[rev-vdW-DF2] the reaction Ru(chd)* → Ru(cyclo[CH2CHCHCHCHCH])* + H* on Ru(10-15), chd: 1,3-cyclohexadiene: stretched C-H bond length in the TS geometry (bond breaking) = 1.40 Å, ν_imag of the transition state (magnitude, slab frozen) = 550 cm⁻¹, Q_ads^TS (Bader, net) = -0.21 e, ΔZPE‡ (forward) = -0.08 eV
[rev-vdW-DF2] H-transfer step from adsorbed CH3CH2CH2 to the Ir(111) surface, CH3CH2CH2* → CH3CH2CH* + H*: stretched C-H bond length in the TS geometry (bond breaking) = 1.48 Å, ν_imag of the transition state (magnitude, slab frozen) = 636 cm⁻¹, Q_ads^TS (Bader, net) = -0.05 e, ΔZPE‡ (forward) = -0.11 eV
[rev-vdW-DF2] CHCHCH + O → CHCHC + OH reaction with all species adsorbed on Rh(211): stretched C-H bond length in the TS geometry (bond breaking) = 1.30 Å, H–O distance in the transition state, forming bond = 1.39 Å, ν_imag of the transition state (magnitude, slab frozen) = 1360 cm⁻¹, Q_ads^TS (Bader, net) = -1.07 e, ΔZPE‡ (forward) = -0.17 eV
[rev-vdW-DF2] the reaction CH3C(O)2CHC(C)O* → CH3C(O)2CC(C)O* + H* on Mo(110): stretched C-H bond length in the TS geometry (bond breaking) = 1.60 Å, ν_imag of the transition state (magnitude, slab frozen) = 1197 cm⁻¹, Q_ads^TS (Bader, net) = -3.10 e, ΔZPE‡ (forward) = -0.19 eV